{"formula": "Ca35WN12Te18", "sg": "No. 1", "xc": "HSE06", "calculated bandgap [eV]": 1.3}